Computed values

Compound; Case; Theory; Remark; Result
amorphous In-Ga-Zn oxide (In:Ga:Zn = 4:1:1); "O atom (neighbours In at 2.03 Å (which has 4 O), Zn at 2.05 Å (5 O), In at 2.09 Å (4 O); 2.8 Å from the defect) at an O vacancy holding one H (charge +1; as H on metal; the missing O was bonded to 4 In; nearest metals In at 2.1 Å, In at 2.3 Å, In at 2.5 Å, In at 2.6 Å and Ga at 3.3 Å)"; r²SCAN ΔSCF; "not checked against measurements; a learned potential made the glass; without the cell's charged background, about 0.2 eV higher per unit of positive charge"; core-level O 1s binding-energy shift (relative to its element's mean in the defect-free film) 0.25 eV
HfO₂/SiO₂/Si(110); "O atom (bonded to 3 Hf at 2.02 to 2.28 Å; 5.2 Å from the defect's centre; 3.2 Å into the amorphous HfO2 from the SiO2/HfO2 interface nearest the channel's lower face) at interstitial H (charge +1; 5.2 Å into the amorphous HfO2 from the SiO2/HfO2 interface nearest the channel's lower face) in a stack"; r²SCAN ΔSCF on HSE06 geometries; "atoms' shifts narrowly missed their lab check; one small model of the interface; includes a wider rearrangement of the stack; a final state kept from drawing electrons into an empty level"; core-level O 1s binding-energy shift (relative to the same atom without the defect) 1.44 eV
amorphous Ga-Zn oxide (Ga:Zn = 1:1); "O atom (neighbours Ga at 1.83 Å (which has 4 O), Ga at 1.90 Å (4 O), Zn at 1.98 Å (4 O); 3.75 Å from the defect) at an O vacancy (charge 0; the missing O was bonded to 2 Ga and 2 Zn; nearest metals Ga at 1.2 Å, Ga at 1.6 Å, Zn at 2.4 Å, Zn at 2.4 Å and Zn at 3.4 Å)"; HSE06 ΔSCF on r²SCAN geometries; "not checked against measurements; a learned potential made the glass"; core-level O 1s binding-energy shift (relative to its element's mean in the defect-free film) -0.28 eV
non-crystalline In–Ga–Zn oxide with [In]:[Ga]:[Zn] = 2:1:2; "O atom (neighbours Ga at 1.87 Å (which has 5 O), Zn at 1.88 Å (4 O), Zn at 1.90 Å (5 O); 3.7 Å from the defect) at an O vacancy holding one H (charge +1; as H on metal; the missing O was bonded to 1 In and 3 Zn; nearest metals Zn at 1.9 Å, Zn at 2.3 Å, Zn at 2.5 Å, In at 2.8 Å and Zn at 3.8 Å)"; LAK ΔSCF on r²SCAN geometries; "not checked against measurements; a learned potential made the glass; without the cell's charged background, about 0.2 eV higher per unit of positive charge"; core-level O 1s binding-energy shift (relative to its element's mean in the defect-free film) -0.46 eV